First-principles data

HfO₂ (amorphous) between the (111) faces of two platinum electrodes, model's only Hf atom bonded to five O and one Pt in the amorphous HfO2 in a stack / PBEsol on r2SCAN geometries (remark: atoms' shifts narrowly missed their lab check; one small model of the interface; the stack has a lower, rebuilt form; the shift's zero is unsure by a few tenths of an eV; the frozen core made Hf's shifts 21% too large in test molecules) / initial-state Hf 4f binding-energy shift (relative to the mean line 3 to 5.5 Å from the metal in the amorphous HfO2): 0.34 eV